DFT results

diamond cubic Si (space group Fd-3m), Au on Si's site next to In on Si's site, charge 0, spin 1, about C3v symmetry, nucleus: Si with 3 Si at 2.33 to 2.35 Å and 1 In at 2.54 Å, 4.26 Å from the atom with the most spin, mean of 3 alike
functional: hybrid DFT (HSE06)
remark: the ground state is unsure; the isotropic part lacks core polarization
eigenvalue of A(²⁹Si) closest to zero: -3.23 MHz
intermediate-magnitude principal value of the ²⁹Si hyperfine tensor: -3.40 MHz
largest-magnitude principal value of the ²⁹Si hyperfine tensor: -11.6 MHz

α-Al2O3 (space group R-3c), Hf on Al's site next to Si on Al's site, charge +1, spin 1/2, about C3 symmetry, nucleus: Si with 3 O at 1.68 Å, part of the defect and with the most spin
functional: hybrid DFT (HSE06)
remark: this charge is never the stable one; the isotropic part lacks core polarization
eigenvalue of A(²⁹Si) closest to zero: -1287 MHz
intermediate-magnitude principal value of the ²⁹Si hyperfine tensor: -1287 MHz
largest-magnitude principal value of the ²⁹Si hyperfine tensor: -1433 MHz